Computed values

Task: estimate the DFT-PBEsol result for NiAuZn$_{2}$ [No. 123] (remark: doubtful: it includes the strain energy of another functional's geometry).
Answer: ΔE$_{f}$ -0.21 eV atom⁻¹

Q: What does PET-OMat-S (machine-learned potential) give for ordered TiNiSi$_{0.5}$Ge$_{0.5}$ [No. 160] (superlattice period 1 + 1)?
A: The ΔE$_{f}$ is -0.71 eV atom⁻¹.

Q: What does r2SCAN+D3(BJ) give for Mg3In3Ge2 [Pm] (remark: doubtful: it includes the strain energy of another functional's geometry)?
A: The ΔE$_{f}$ is -0.06 eV atom⁻¹.

Task: estimate the PET-OMat-S (machine-learned potential) result for SrPt$_{2}$ [No. 227].
Answer: ΔE$_{f}$ -0.87 eV atom⁻¹